formula & space group & system & functional & remark & result \\
\hline
LiNbO3-type magnesium metatitanate & R3c, no. 161 & element: O, temperature: 1200, vacancies: 2 & PET-MAD corrected by r2SCAN+U, by classical dynamics & from simulated cells that differ widely & log10 of O's tracer diffusion coefficient (or its upper limit) at 1200 K with 2% of its sites empty, in dynamics under a potential corrected by DFT -7.69 cm²/s; log ionic conductivity of O (or its upper limit) at 1200 K with 2% of its sites empty -2.01 log₁₀ of S/cm; activation energy of O's diffusion with 2% of its sites empty, in dynamics under a potential corrected by DFT 0.96 eV \\
HfTiO4 & Pmma & element: O, temperature: 1200, vacancies: 2 & PET-MAD corrected by r2SCAN+U, by classical dynamics & perhaps an upper limit, from simulated cells that differ widely & log10 of O's tracer diffusion coefficient (or its upper limit) at 1200 K with 2% of its sites empty, in dynamics under a potential corrected by DFT -7.08 cm²/s \\
Bi2Mg8O11 & P-1, no. 2 & element: O, temperature: 1200, vacancies: 2 & PET-MAD corrected by r2SCAN+U, by classical dynamics & - & log10 of O's tracer diffusion coefficient (or its upper limit) at 1200 K with 2% of its sites empty, in dynamics under a potential corrected by DFT -5.79 cm²/s; log ionic conductivity of O (or its upper limit) at 1200 K with 2% of its sites empty -0.39 log₁₀ of S/cm \\
barium magnesium carbonate & R-3m, no. 166 & element: O, temperature: 1200, vacancies: 2 & PET-MAD corrected by r2SCAN, by classical dynamics & - & log10 of O's tracer diffusion coefficient (or its upper limit) at 1200 K with 2% of its sites empty, in dynamics under a potential corrected by DFT -6.63 cm²/s; log10 of O's ionic conductivity (or its upper limit) at 1200 K with 2% of its sites empty, in dynamics under a potential corrected by DFT -0.94 S/cm; activation energy of O's diffusion with 2% of its sites empty, in dynamics under a potential corrected by DFT 0.42 eV \\
barium orthoplumbate & Pbam, no. 55 & element: O, temperature: 1200, vacancies: 2 & PET-OMAD corrected by PBEsol, by classical dynamics & - & log10 of O's tracer diffusion coefficient (or its upper limit) at 1200 K with 2% of its sites empty, in dynamics under a potential corrected by DFT -6.14 cm²/s; log10 of O's ionic conductivity (or its upper limit) at 1200 K with 2% of its sites empty, in dynamics under a potential corrected by DFT -0.61 S/cm; activation energy of O's diffusion with 2% of its sites empty, in dynamics under a potential corrected by DFT 1.03 eV \\
barium orthotitanate & P21/c, no. 14 & element: O, temperature: 1200, vacancies: 2 & PET-MAD corrected by r2SCAN+U, by classical dynamics & an upper limit & log10 of O's tracer diffusion coefficient (or its upper limit) at 1200 K with 2% of its sites empty, in dynamics under a potential corrected by DFT -7.69 cm²/s; log ionic conductivity of O (or its upper limit) at 1200 K with 2% of its sites empty -2.55 log₁₀ of S/cm \\
barium orthostannate & P4/mmm, no. 123 & element: O, temperature: 1200, vacancies: 2 & PET-MAD corrected by r2SCAN, by classical dynamics & - & log10 of O's tracer diffusion coefficient (or its upper limit) at 1200 K with 2% of its sites empty, in dynamics under a potential corrected by DFT -7.57 cm²/s; log ionic conductivity of O (or its upper limit) at 1200 K with 2% of its sites empty -2.24 log₁₀ of S/cm; activation energy of O's diffusion with 2% of its sites empty, in dynamics under a potential corrected by DFT 0.76 eV \\
Ba2In2O5 & Pnma & - & PET-MAD corrected by r2SCAN+U, by classical dynamics & - & log10 of O's tracer diffusion coefficient (or its upper limit) at 1200 K with 2% of its sites empty, in dynamics under a potential corrected by DFT -6.14 cm²/s; log ionic conductivity of O (or its upper limit) at 1200 K with 2% of its sites empty -0.78 log₁₀ of S/cm \\
AcGaO3 & R-3c, no. 167 & element: O, temperature: 1200, vacancies: 2 & PET-MAD corrected by r2SCAN+U, by classical dynamics & - & log10 of O's tracer diffusion coefficient (or its upper limit) at 1200 K with 2% of its sites empty, in dynamics under a potential corrected by DFT -6.97 cm²/s; log ionic conductivity of O (or its upper limit) at 1200 K with 2% of its sites empty -1.47 log₁₀ of S/cm; activation energy of O's diffusion with 2% of its sites empty, in dynamics under a potential corrected by DFT 0.69 eV \\
lutetium tantalate & I41/a, no. 88 & element: O, temperature: 1200, vacancies: 2 & PET-MAD corrected by r2SCAN+U, by classical dynamics & - & log10 of O's tracer diffusion coefficient (or its upper limit) at 1200 K with 2% of its sites empty, in dynamics under a potential corrected by DFT -7.01 cm²/s; log ionic conductivity of O (or its upper limit) at 1200 K with 2% of its sites empty -1.41 log₁₀ of S/cm; activation energy of O's diffusion with 2% of its sites empty, in dynamics under a potential corrected by DFT 0.61 eV \\